| crystal | system | method | remark | result |
|---|---|---|---|---|
| bare copper(111) | TaCl5 adsorbed on a full inhibitor layer of aniline (bound by aniline → C6H6N* + ½ H2; 5.4 per nm²), less one molecule per cell,, slab cell with a surface area of 1.48 nm² | r2SCAN+rVV10 | - | d(Cl_mol···H_inh), shortest 2.89 Å; Ta height of the precursor above the pristine layer's top heavy atom 3.3 Å; net Bader charge on the adsorbed molecule -0.13 e |
| bare TiN(100) surface | MoCl5 adsorbed on a full inhibitor layer of butanethiol (bound by BuSH → C4H9S* + ½ H2; 5.6 per nm²), less one molecule per cell,, slab cell with a surface area of 1.78 nm² | r2SCAN+rVV10 | the adsorbed precursor is ionized, so this holds only at about one per cell; the reference layer relaxed to a lower form | d(Cl_mol···H_inh), shortest 2.68 Å; Mo height of the precursor above the pristine layer's top heavy atom 2.0 Å; net Bader charge on the adsorbed molecule -0.57 e |
| a-Ta₂O₅ with an OH site density of 4.7 sites/nm² | MoCl5 adsorbed on a full inhibitor layer of ethanol (bound by EtOH + OH* → C2H5O* + H2O; 4.7 per nm²), slab cell with a surface area of 1.27 nm² | r2SCAN+rVV10 | it binds more strongly between the inhibitors; one patch of a glass that a learned potential made; the slab has a lower form | d(Cl_mol···H_inh), shortest 2.66 Å; Mo height of the precursor above the pristine layer's top heavy atom 1.5 Å; net Bader charge on the adsorbed molecule -0.09 e |
| bare ruthenium(0001) | trichloro(cyclopentadienyl)hafnium adsorbed on a full inhibitor layer of (dimethylamino)trimethylsilane (bound by SiMe3(NMe2) → SiC5H14N* + ½ H2; 1.9 per nm²), slab cell with a surface area of 1.57 nm² | r2SCAN+rVV10 | it binds more strongly between the inhibitors | d(Cl_mol···H_inh), shortest 2.91 Å; Hf height of the precursor above the pristine layer's top heavy atom 2.4 Å; net Bader charge on the adsorbed molecule -0.01 e |